optB88-vdW//rev-vdW-DF2 gives surface-bound CH$_{2}$NH on silicon-terminated TaSi$_{2}$(10$\bar{1}$2) (remark: the same calculation in rev-vdW-DF2 missed its lab check on binding energies; the surface itself rearranges) a harmonic ΔG$_{ads}$ at 200 °C, 10 Pa of -0.69 eV, a harmonic ΔG$_{ads}$ at 300 °C, 10 Pa of -0.41 eV and a harmonic ΔG$_{ads}$ at 400 °C, 10 Pa of -0.14 eV.

B3LYP-D4/C-PCM gives HF-induced splitting of GeH(SiH$_{3}$)$_{2}$-SiH$_{3}$ (SiGe model cluster) at its Ge–Si bond under aqueous conditions (adduct-free direct pathway, 1 M etchant, 3 added explicit waters) (remark: this method missed its lab check; ωB97M-V's barriers for Ge and SiGe are far above those from measured etch rates) a free-energy increase ΔG at 25 °C between the two states identified by ωB97M-V as setting the barrier of 191.9 kJ mol⁻¹.

r²SCAN-D4/SMD//B3LYP-D4 predicts that hydrolytic cleavage of the silicon–carbon bond in Si(OH)$_{2}$F-CH$_{2}$SiH$_{3}$ (a molecular model for SiC or SiCO) by liquid water (3 additional explicit water molecules, pure water, associative mechanism) (remark: this method missed its lab check) has a Gibbs free energy of activation ΔG‡ at 25 °C for the greatest climb from the reactants or any previously reached minimum of 152.6 kJ mol⁻¹ and a log10 of the Eyring rate constant per bond (s⁻¹) in pure water at 25 °C of -13.9.

r²SCAN+rVV10 gives Cu substituting for Zr in free-standing monolayer 1T-ZrS$_{2}$ (remark: a further charge may be stable) a stable charge state at midgap Fermi level of -1 e.

ωB97M-V//ωB97X-D3(BJ) gives gaseous pyrazole an ionization energy without geometry relaxation of 9.47 eV and an adiabatic ionisation energy of 9.16 eV.

r²SCAN + Boltzmann transport with a constant mean free path predicts that RhIn3 (space group P42/mnm) (r2SCAN structure) (remark: not checked against measurements) has a transverse orbital magnetoresistance ratio averaged over three axes for field times mean free path of 100 T nm of 2.5 %, a transverse orbital magnetoresistance ratio averaged over three axes for field times mean free path of 1000 T nm of 82 %, a longitudinal orbital MR (three-axis average, field × mean free path = 100 T nm) of 1.6 % and a longitudinal orbital MR (three-axis average, field × mean free path = 1000 T nm) of 39 %.

CCSD(T)//ωB97X-D3(BJ) gives the gas-phase dissociative ionization e⁻ + InMe2(PH3) → InMe2⁺ + PH3 + 2 e⁻ (remark: not checked against measurements) a thermodynamic threshold (T = 0 K) of 6.08 eV.

RPBE ΔSCF on r²SCAN+rVV10 geometries predicts that an O atom (bonded to 2 H, and to Ir of the surface) of intact adsorbed H2O on adsorbate-free Ir(111) (adsorbed at an areal density of 0.98/nm²) (remark: not checked against measurements) has an O 1s binding energy shift relative to O bonded to 2 H in gas-phase H$_{2}$O, with the work function of the adsorbate-free surface added of -1.46 eV.

HSE06 on r²SCAN+rVV10 geometries gives Pbca-HfO$_{2}$ (antipolar orthorhombic polymorph) (film constrained in plane to the (101) net of the polar phase, biaxially strained by -3%, in its own energetically favored orientation) (remark: not checked against measurements) a HOMO offset relative to the polar Pca2_1 film, with levels aligned at the anions of -0.11 eV and a conduction band minimum relative to that of the polar Pca21 film (aligned at the anions) of -0.19 eV.

optB88-vdW//rev-vdW-DF2 gives I adatom on Al/Rh-terminated RhAl(110) (remark: the same calculation in rev-vdW-DF2 missed its lab check on binding energies) a harmonic ΔG$_{ads}$ at 200 °C, 10 Pa of -2.07 eV, a harmonic ΔG$_{ads}$ at 300 °C, 10 Pa of -1.87 eV and a harmonic ΔG$_{ads}$ at 400 °C, 10 Pa of -1.67 eV.

transition-state theory on r²SCAN+rVV10 predicts that (diisopropylamino)silane adsorbed on a full inhibitor layer of aniline (bound by aniline → C6H6N* + ½ H2; 1.9 per nm²), less one molecule per cell, on clean ruthenium (0001) surface (1.57 nm² supercell) (remark: not checked against measurements; with estimated vibrations) has an Arrhenius activation energy for molecular desorption (250 °C) of 3.86 eV, a log10 of the prefactor of molecular desorption in s⁻¹ at 250 °C of 18.0, a log10 of the molecular desorption rate constant in s⁻¹ at 150 °C of -28.0, a log10 of the molecular desorption rate constant in s⁻¹ at 250 °C of -19.2 and a log10 of the molecular desorption rate constant in s⁻¹ at 350 °C of -13.2.

transition-state theory on rev-vdW-DF2//r²SCAN+rVV10 predicts that the etch step (*O)3Si(OH) + HF(g) → (*O)3SiF + H2O(g) (HF replacing OH, with a neighbouring group of the surface as the proton's relay) on a-SiO$_{2}$ with 4.1 OH/nm² (site with one Si atom initially bonded to four O atoms (1.60, 1.63, 1.64, 1.64 Å), 1.45 nm² surface cell) (remark: r2SCAN+rVV10 missed its lab check on barriers; one patch of a glass that a learned potential made; one site of one small amorphous model; the surface is metastable, as it has a lower form) has a log10 of the reaction rate per free site (s⁻¹) from the gas at 1 Torr and 25 °C of -13.8, a log10 of the reaction rate per free site (s⁻¹) from the gas at 1 Torr and 250 °C of -7.3, a log10 of the reaction rate per free site (s⁻¹) from the gas at 1 Torr and 600 °C of -3.8, a lg(k/s⁻¹) at 25 °C, reactant already adsorbed of -11.8, a lg(k/s⁻¹) at 250 °C, reactant already adsorbed of -1.7 and a lg(k/s⁻¹) at 600 °C, reactant already adsorbed of 3.6.

r²SCAN + Boltzmann transport with a constant mean free path gives La$_{7}$Ir$_{3}$ (space group P6$_{3}$mc) (DFT-r2SCAN optimised crystal structure) (remark: this method missed its lab check) an apparent carrier concentration from the magnitude of the mean Hall coefficient at 295 K of 1.32 ×10²² cm⁻³ and a Hall mobility at 295 K divided by the mean free path in nm of 1.68 cm²/(V s).

DFT-HSE06 gives the oxygen vacancy complexed with 2 F in the vicinity of the interface of amorphous Al$_{2}$O$_{3}$ with bixbyite-type In$_{2}$O$_{3}$(001) (1.9 Å from interface 1 on the amorphous Al$_{2}$O$_{3}$ side) (remark: one site in one model; includes a wider rearrangement of the stack; a lower structure may be missing; not checked against measurements) an energy change on passivation, with atoms drawn from or returned to molecular F$_{2}$ and the Fermi energy at the bandgap center of bixbyite-phase In$_{2}$O$_{3}$ (negative if energy is released) of -4.07 eV and a passivation reaction energy (negative if exothermic) from 2 HF, releasing H2 (Fermi level at mid-gap of bixbyite In2O3) of 1.74 eV.

HSE06 (partly with r²SCAN force constants) + T-matrix and Boltzmann transport predicts that P on C's site in 3C-SiC (space group F-43m) (charge +1, no free-carrier scattering, 1e20 defects/cm³, 300 K, relaxation-time approximation) (remark: the same calculation in r2SCAN missed its lab check on dopants that give free carriers; the defect's scattering is probably a little low; may not be converged in the phonon mesh) has a phonon frequency at 50% cumulative lattice thermal conductivity of 3.8 THz and a mean free path below which phonons carry 50% of the heat of 990 nm.

DFT-r2SCAN predicts that an O atom (bonded to 4 Ga; to 3 Ga without the defect; 3.70 Å from the defect) at an O vacancy holding two H (charge +2; as one H on metal and a hydroxyl; the missing O was bonded to 3 Ga; nearest metals Ga at 1.8 Å, Ga at 1.9 Å, Ga at 2.2 Å, Ga at 2.8 Å and Ga at 2.9 Å) in Ga$_{2}$O$_{3}$ in the amorphous phase (remark: such values missed their lab check; a learned potential made the glass) has an electric quadrupole coupling constant C_Q of the O-17 nucleus of -3.14 MHz and a quadrupolar asymmetry of 0.49.